r2SCAN and r2SCAN+rVV10 predicts that CaBiS2F [P4/nmm] has an ε(0) of 123.0. r2SCAN gives ferric iodate [P63] (at 600 K) a 50% quantile of the κL-weighted phonon frequency distribution for a 100 nm grain size of 35 cm^-1 and a 90% quantile of the κL-weighted phonon frequency distribution for a 100 nm grain size of 157 cm^-1. r2SCAN gives S 2p core electrons in wurtz-stannite Ag2CdSiS4 (reference: 2H-TaS2, in space group 194) a core-level-to-VBM binding energy difference of 161.60 eV, a core-level binding energy shift of 0.79 eV, an initial-state contribution to the binding energy shift of 0.10 eV and a final-state contribution to the CLS of 0.69 eV. r2SCAN gives Hf(AsO4)F [C2/m] a temperature coefficient of the conduction band edge at 300 K (fixed lattice) of -0.81 meV/K, a zero-point renormalization of the conduction band minimum at fixed lattice parameters of -469 meV and a conduction band edge shift at 300 K (fixed lattice) of -605 meV. r2SCAN gives chalcopyrite Ga0.5Al0.5As a C11 of 117 GPa, a C12 of 53.1 GPa, a C13 of 53.2 GPa, a C33 of 117 GPa, a C44 of 59.1 GPa and a C66 of 58.9 GPa. r2SCAN with spin–orbit coupling predicts that holes in Bi2TeO6 [P21/c] (remark: The holes are so heavy that they may hop rather than move in bands, which the calculation assumes) has a thermopower S with 1e+18 carriers/cm³ at 300 K of 797 μV/K, a thermopower S with 1e+19 carriers/cm³ at 300 K of 599 μV/K, a thermopower S with 1e+20 carriers/cm³ at 300 K of 402 μV/K and a thermopower S with 1e+21 carriers/cm³ at 300 K of 210 μV/K. r2SCAN gives Ruddlesden–Popper SRO327 [Ccce] an average on-site harmonic force constant for strontium of 102 N/m, an average on-site harmonic force constant for ruthenium of 449 N/m and an average on-site harmonic force constant for oxygen of 156 N/m. r2SCAN gives Ag5(PO4)Te [P4/nmm] a formation energy of -0.97 eV per atom.